vdW-DF2 predicts that the (10-11) face of rhombohedral Cu<sub>5</sub>Ag<sub>2</sub> [R-3m, no. 166] (11.5 Å film) has an electronic DOS in a window of about ±0.2 eV centered on the Fermi energy of 0.302 states/eV per atom.

HISS predicts that the (010) surface of TlInTiF6 [Cm] (6.0 Å film) has a calculated band-gap energy of 3.95 eV.